DFT results

- Zr-V-Ga compound ZrV$_2$Ga$_4$ in I4/mmm, #139, substitutional Ta on the Zr site, 1 out of 4: GGA-PBEsol density of states N(E) averaged over approximately E$_F$ ± 0.4 eV 0.501 states/eV per atom
- Hf-Ti-Ni compound HfTiNi$_2$ in P2$_1$/m, #11, (100) face, thickness t = 4.7 Å: HSE06 hybrid DFT (remark: doubtful: it includes the strain energy of another functional's geometry) surface energy 1.8 J/m^2
- NbRhCuIn in F-43m: BLYP (remark: doubtful: the gap is so narrow that the bands may be crossed or inverted) computed VBM–CBM gap 0.0 eV
- Ti$_3$Pd$_3$SiGe$_2$ in P-62m, #189: LAK (remark: doubtful: it includes the strain energy of another functional's geometry) TiPdGe–TiPdSi mixing energy (P-62m endmembers as reference) -5.972 meV atom⁻¹
- strontium metavanadate in C2/m, #12, (110) face, thickness t = 6.7 Å: SevenNet-l3i5 (machine-learned potential) surface energy 0.3 J/m^2
- titanium vanadium silicide (Ti$_2$VSi$_3$) in Amm2, #38, (010) face, thickness t = 5.6 Å: GGA-PBEsol surface energy 2.3 J/m^2
- platinum nickel germanide (Pt$_3$Ni$_4$Ge$_4$) in P3m1, #156, neutral Ni monovacancy (next to 6 Ge, 3 Ni and 4 Pt), relative to the pure elements, supercell of 33 atoms: HSE06 hybrid DFT (remark: doubtful: it includes the strain energy of another functional's geometry) ΔE$_f$ 0.4 eV
- In5AlAs3Sb3 in Amm2, neutral Al-on-Sb antisite (6-fold site), 24-atom cell: r2SCAN meta-GGA density of states N(E) averaged over approximately E$_F$ ± 0.4 eV 0.379 states/eV per atom
- SrTa2O6 in Pnma, As substituting for O (site 2 of 4), 1 in 24: evGW@r²SCAN computed highest occupied to lowest unoccupied eigenvalue gap 2.287 eV
- Sc$_2$Sb$_2$Se$_3$Te$_3$, substitutional Pb on the Sb site (3-fold site) in a sheet, 25% Pb substitution: WC (remark: doubtful) WF 5.1 eV
- barium zinc germanide (Ba$_3$Zn$_4$Ge$_2$) in C2/m, #12, (110) face, thickness t = 4.1 Å: r²SCAN+SOC (remark: doubtful) density of states N(E) averaged over approximately E$_F$ ± 0.2 eV 0.361 states/eV per atom
- magnesium zinc oxide (MgZn$_3$O$_4$) in Cmcm, #63, (110) face, thickness t = 11.0 Å: r2SCAN meta-GGA EA 3.5 eV
- Ca-Ag compound Ca$_5$Ag in P4/mmm, #123, (101) face, thickness t = 11.0 Å: GGA-PBEsol WF 2.8 eV
- Al$_2$BP$_2$As in I-4m2, #119, (100) face, thickness t = 7.3 Å: GGA-PBEsol WF 4.9 eV
- SC16 GaAs in Pa-3, Ir substituting for Ga, 1 in 16: r2SCAN meta-GGA lattice parameter a 6.933 angstrom, average of the 4 shortest interatomic distances from the doping site 2.424 angstrom, ΔV/V (per-atom volumes) -1.347 %
- iridium nickel silicide (IrNiSi) in F-43m, #216: GGA-PBEsol bulk elastic modulus 233 GPa
- potassium iridium sulfide (KIrS$_2$) in R3m, #160: r2SCAN meta-GGA lattice parameter a 3.692 angstrom, c 20.50 angstrom, crystal density 6.081 g/cm^3, average nearest-neighbor distance ⟨d$_{NN}$⟩ 2.580 angstrom, shortest nearest-neighbor distance 2.407 angstrom
- potassium silver gold telluride (K$_2$AgAuTe$_2$) in P-6m2, #187, (11-20) face, thickness t = 7.0 Å: GGA-PBEsol VBM depth below vacuum 4.5 eV
- In$_8$Bi$_4$Se$_3$S in C222, #21: HSE06 hybrid DFT computed VBM–CBM gap 0.0 eV
- Al$_2$TeSe$_4$ in I4/m, #87: GGA-PBEsol C33 89.14 GPa, C44 19.71 GPa, ν$_H$ 0.150, v$_L$ (polycrystal) 3.371 km/s, isotropic aggregate V$_S$ 2.163 km/s, Debye temperature derived from elastic moduli 241.6 K
- V-Mn-Ga compound VMnGa in I4mm, #107, neutral vanadium monovacancy, 27 atoms/cell: HSE06 hybrid DFT density of states N(E) averaged over approximately E$_F$ ± 0.4 eV 0.429 states/eV per atom
- TlMo$_2$O$_2$Cl$_7$ in P-1, #2, substitutional Sb on the Mo site (5-fold site), 1 out of 8: HSE06 hybrid DFT computed highest occupied to lowest unoccupied eigenvalue gap 2.292 eV, net μ$_{spin}$ per cell 7 μB, maximum site-projected spin moment 0.897 μB
- Nb-Rh-Al compound NbRh$_2$Al$_3$, film with its surfaces parallel to the (110) planes, thickness ≈ 8 Å, indices referred to the ordered cell: HSE06 hybrid DFT density of states N(E) averaged over approximately E$_F$ ± 0.2 eV 0.464 states/eV per atom
- Zr2VAl3 in R-3m, neutral Al-on-Zr antisite, 24-atom cell: PBEsol+DMFT maximum dynamically screened moment of a d shell in the paramagnetic state 0.832 μB, maximum equal-time d-shell moment 2.115 μB
- H$_6$PNO$_4$ in I-42d, #122, substitutional Sb on the P site, 1 out of 4: SevenNet-l3i5 (machine-learned potential) (remark: doubtful: it relaxed to a cell whose proportions differ from the given one's by over 8%) ΔE$_{sub}$ 4.6 eV
- Mg-La-Pd compound MgLaPd$_2$ in R-3m, #166, (10-10) face, thickness t = 7.8 Å: optB88-vdW (remark: doubtful: it includes the strain energy of another functional's geometry) surface energy 1.3 J/m^2
- nickel antimonide (Ni$_3$Sb) in Pm-3m, #221, (111) face, thickness t = 6.4 Å: TM (remark: doubtful: the average over energy may be far from the value at the Fermi level itself, and can even change the other way) density of states N(E) averaged over approximately E$_F$ ± 0.2 eV 0.818 states/eV per atom
- HfZrTi2N4 in P4mm: GGA-PBEsol density of states N(E) averaged over approximately E$_F$ ± 0.4 eV 0.385 states/eV per atom
- PdNiGeSi in Pmn21: r2SCAN meta-GGA ΔH$_f$ -0.4 eV atom⁻¹
- scandium cobalt chloride (Sc$_7$CoCl$_{12}$) in R-3, #148, substitutional Ti on the Sc site (next to 5 Cl and 1 Co), 1 out of 14: r²SCAN+rVV10 (remark: doubtful: it includes the strain energy of another functional's geometry) ΔE$_{sub}$ 1.2 eV
- Pd-Ag-Cu compound Pd$_2$AgCu$_3$, film with its surfaces parallel to the (101) planes, around 8 Å thick, {310} surface in the parent cubic setting: HISS computed VBM–CBM gap 0.0 eV
- La-Pd-Al compound La$_2$PdAl$_2$ in C2/m, #12: r2SCAN meta-GGA computed VBM–CBM gap 0.0 eV